Ta4MnCo [I422] / r²SCAN / quadrupole coupling size (Mn) 9.03 MHz / highest NQR line (Mn) 2.71 MHz / field gradient Vzz (Co) 1.02 ×10²¹ V/m² / field gradient's asymmetry (Co) 0.00 / quadrupole coupling size (Co) 10.4 MHz / highest NQR line (Co) 2.23 MHz
Co2 In1 Ta2 [P4/mbm] / r²SCAN / quadrupole coupling size (Co) 53.7 MHz / highest NQR line (Co) 11.1 MHz / field gradient Vzz (In) 8.81 ×10²¹ V/m² / field gradient's asymmetry (In) 0.00 / quadrupole coupling size (In) 164 MHz / highest NQR line (In) 27.4 MHz
Cs1 O2 Pt1 [Cmcm] / r2SCAN+rVV10 / quadrupole coupling size (O) 2.83 MHz / highest NQR line (O) 0.836 MHz
Hf1 Sc1 Zn3 [Cmcm] / r²SCAN / quadrupole coupling size (Hf) 1773 MHz / highest NQR line (Hf) 378 MHz
As4 Pt3 Sr2 Zn1 [P-4m2] / r²SCAN / quadrupole coupling size (Zn) 2.36 MHz / highest NQR line (Zn) 0.707 MHz
Ce1 Ga1 Pd1 [Pnma] / r²SCAN / quadrupole coupling size (Ga) 22.1 MHz / highest NQR line (Ga) 11.6 MHz
Cr1 Mg1 O3 [P-1] / r2SCAN+U / quadrupole coupling size (Cr) 24.8 MHz / highest NQR line (Cr) 13.0 MHz
Na1 O5 S3 U3 [P-62m] / r²SCAN / quadrupole coupling size (S) 5.97 MHz / highest NQR line (S) 3.28 MHz
In5 Ni1 Sr1 [P4/mmm] / r²SCAN / quadrupole coupling size (Ni) 4.16 MHz / highest NQR line (Ni) 2.08 MHz
Ca1 Cu5 Ga2 [Immm] / r²SCAN / quadrupole coupling size (Ga) 23.3 MHz / highest NQR line (Ga) 12.8 MHz
CrVWO6 [P-31c] / r2SCAN+U / quadrupole coupling size (O) 2.61 MHz / highest NQR line (O) 0.703 MHz
Al1 Ca1 Ir1 Zn1 [C2/m] / r²SCAN / quadrupole coupling size (Zn) 16.7 MHz / highest NQR line (Zn) 4.73 MHz / field gradient Vzz (Al) 3.00 ×10²¹ V/m² / field gradient's asymmetry (Al) 0.23 / quadrupole coupling size (Al) 10.6 MHz / highest NQR line (Al) 3.15 MHz